Computed values

The reaction Si-F + HBr → Si-Br + HF of one molecule with one Si-F bond in FSG (SiOF) with 7 at.% F (modeled as Si36F8O68) (at one 1.57 Å bond picked as typical, with the attacked Si bonded to 1 F and 3 O, and the leaving F to 1 Si, with the molecule beside it, before it reacts) was studied in r2SCAN+rVV10 (remark: the glass is a bond-switching model), where its r(Si_attacked–F_leaving) equals 1.58 Å, its interatomic distance from the attacked Si center to the Br of the reacting molecule equals 5.26 Å, its distance between the attacking molecule's bromine and the transferring hydrogen equals 1.43 Å and its leaving F–transferred H separation equals 2.66 Å.